DFT results

Q: What does PBE+D3(BJ) give for trigonal Zn3CdCl6Br2 (space group P3m1, #156) (remark: doubtful: the cell and its end members may not have kept one structure)?
A: The mixing energy relative to Cd2Cl3Br and Zn2Cl3Br in the P3m1 structure is 11.15 meV atom⁻¹.